First-principles data

According to r2SCAN, FeOCl-type titanium nitride bromide has a density ρ of 4.12 g/cm^3 and a cohesive energy (E<sub>coh</sub>) of 5.21 eV/atom.
At the r2SCAN level, fluorite-type PtAl2 (Fm-3m) shows an absorption length at 30.4 nm (TDDFT) of 21.2 nm, an absorption length at 58.4 nm (TDDFT) of 15.6 nm, a reflectance at a wavelength of 30.4 nm from time-dependent density functional theory of 0.47 % and a reflectance at a wavelength of 58.4 nm from time-dependent density functional theory of 8.3 %.
According to r2SCAN, CaNbO<sub>3</sub> (Pnma, #62) (wavelength: 633, thickness: 10) has a color coordinate a* of 53, a CIELAB yellow-blue coordinate b* of 27, a C* value in CIELAB colour space of 59, a flat-surface solar absorptance of 48 %, a visible light transmittance of a film 10 nm thick of 96 % and a hyperbolic bandwidth of 0.00 eV.
At the r2SCAN+rVV10 level, Na2AlBS4 (I-4) shows a density ρ of 2.29 g/cm^3 and a cohesive energy (E<sub>coh</sub>) of 4.19 eV/atom.